CaLaPt₂As₂ (P3̄m1); DFT (r2SCAN); DOS at the Fermi level 0.22 per eV per atom